1. monoclinic HfO2, complex formed by Y substituting for Hf and Lu substituting for Hf, in the q = 0 charge state: DFT (r2SCAN) (remark: such values missed their lab check) initial-state chemical shift of the oxygen 1s binding energy for one atom 1.3 Å from the centre of the defect, referenced to the perfect lattice -0.26 eV, initial-state chemical shift of the oxygen 1s binding energy for one atom 1.9 Å from the centre of the defect, referenced to the perfect lattice 2.44 eV, initial-state chemical shift of the oxygen 1s binding energy for one atom 2.5 Å from the centre of the defect, referenced to the perfect lattice -0.32 eV, initial-state chemical shift of the oxygen 1s binding energy for one atom 2.8 Å from the centre of the defect, referenced to the perfect lattice -0.15 eV, initial-state chemical shift of the oxygen 1s binding energy for one atom 2.9 Å from the centre of the defect, referenced to the perfect lattice -0.13 eV, initial-state chemical shift of the oxygen 1s binding energy for one atom 3.0 Å from the centre of the defect, referenced to the perfect lattice -0.12 eV
2. HfZrO4 in Pc, monoclinic, complex formed by Ta substituting for Hf and Al substituting for Zr, ferroelectric orthorhombic phase with alternating (001) planes of Hf and Zr, q = 0: DFT (r2SCAN) (remark: such values missed their lab check) initial-state chemical shift of the oxygen 1s binding energy for one atom 2.8 Å from the centre of the defect, referenced to the perfect lattice 0.04 eV, initial-state chemical shift of the oxygen 1s binding energy for one atom 3.2 Å from the centre of the defect, referenced to the perfect lattice -0.01 eV, initial-state chemical shift of the oxygen 1s binding energy for one atom 3.3 Å from the centre of the defect, referenced to the perfect lattice -0.23 eV, initial-state chemical shift of the oxygen 1s binding energy for one atom 3.7 Å from the centre of the defect, referenced to the perfect lattice -0.21 eV, initial-state O 1s core-level binding-energy shift relative to the perfect crystal (single atom 3.9 Å from the defect center, lower value of the 2 inequivalent sites at that distance) -0.15 eV, initial-state O 1s core-level binding energy shift relative to the pristine crystal for an atom 3.9 Å from the defect center (higher value of 2 inequivalent site types at that distance) 0.34 eV
3. bixbyite Y2O3, complex formed by a vacant O site and Al substituting for Y, defect charge 0, Y site with CN = 6, host d(Y–O) = 2.25–2.33 Å: DFT (r2SCAN) (remark: such values missed their lab check) initial-state chemical shift of the oxygen 1s binding energy for one atom 3.6 Å from the centre of the defect, referenced to the perfect lattice 0.11 eV, initial-state chemical shift of the oxygen 1s binding energy for one atom 4.6 Å from the centre of the defect, referenced to the perfect lattice -0.05 eV, initial-state chemical shift of the oxygen 1s binding energy for one atom 4.7 Å from the centre of the defect, referenced to the perfect lattice 0.02 eV
4. monoclinic ZrO2 in P21/c, Cl on O's site next to Si on Zr's site, charge +1, on the O site with 3 Zr at 2.05 to 2.16 Å: DFT (r2SCAN) (remark: such values missed their lab check) initial-state O 1s core-level binding-energy shift relative to the perfect crystal (single atom 2.0 Å from the defect center, lower value of the 2 inequivalent sites at that distance) 0.27 eV, initial-state O 1s core-level binding energy shift relative to the pristine crystal for an atom 2.0 Å from the defect center (higher value of 2 inequivalent site types at that distance) 0.35 eV, initial-state chemical shift of the oxygen 1s binding energy for one atom 2.1 Å from the centre of the defect, referenced to the perfect lattice 0.12 eV, initial-state chemical shift of the oxygen 1s binding energy for one atom 2.2 Å from the centre of the defect, referenced to the perfect lattice 0.10 eV, initial-state chemical shift of the oxygen 1s binding energy for one atom 2.8 Å from the centre of the defect, referenced to the perfect lattice -0.46 eV, initial-state chemical shift of the oxygen 1s binding energy for one atom 2.9 Å from the centre of the defect, referenced to the perfect lattice 0.59 eV